Calculated properties

compound; symmetry; case; functional; remark; result
CoLaAs; I4_1md, no. 109; -; SevenNet-l3i5 (machine-learned potential); -; bulk modulus B 91 GPa
ScSeF; C2/m; +2.25% biaxial strain in the (001) plane, other dimensions held; r2SCAN; -; computed electronic band gap 2.10 eV
Pt2HfSe4Te2; P-3m1, no. 164; -; r²SCAN+rVV10; doubtful; N(E) within ~0.2 eV of EF 0.279 states/eV per atom
ordered CdSn0.5Si0.5P2; I-42m, no. 121; -; SG4; -; atomic volume 22.7 Å^3/atom
ZrWSeTe3; P3m1; -; r²SCAN+SOC; -; N(E) within ~0.2 eV of EF 0.277 states/eV per atom
Mo2NbSi6; C222, no. 21; -; r2SCAN; -; longest center-to-vertex distance in the Nb coordination polyhedron 2.720 Å
VTiC; R-3m, no. 166; -; PBEsol; -; enthalpy of formation -0.59 eV/atom
CaPd2Ga3; P6/mmm; -; TM; -; atomic volume 17.3 Å^3/atom
ScCaTeSe; R3m, no. 160; on the lattice of CaYTeSe; rev-vdW-DF2; -; "N(E) within ~0.2 eV of EF 0.625 states/eV per atom; mean carrier speed at the Fermi energy 3.574 10⁵ m/s"
PtSn2S4Se2; P3m1, no. 156; -; r²SCAN+D3(BJ); -; enthalpy of formation -0.52 eV/atom
Ir2CuPt; Fm-3m; -; LDA; doubtful: the cell is unstable against strain in DFT; "elastic constant C11 169.1 GPa; elastic constant C12 379.6 GPa; elastic constant C44 116.5 GPa"
Ca2BaF6; Immm, no. 71; -; PBEsol; -; "wavenumber of the lowest-lying optical phonon at the Brillouin zone centre (negative if imaginary) 108.7 cm-1; average high-frequency dielectric constant 2.381; isotropically averaged refractive index n(λ → ∞) 1.543"
Sn4NiPd2; R-3m, no. 166; -; HSE06; without LO-TO splitting; highest-frequency Γ mode without LO–TO splitting 243 cm-1
Pb2ZnBeSbPAs2; P1, no. 1; -; PBEsol; -; enthalpy of formation 0.05 eV/atom
CrMo2Co6Zn3; Cmmm; -; r2SCAN; without LO-TO splitting; highest-frequency Γ mode without LO–TO splitting 299 cm-1
TaBrCl; P3m1, no. 156; -; rVV10; doubtful: the cells may be in different spin or electronic states, so their differences needn't come from the stated change; computed electronic band gap 0.00 eV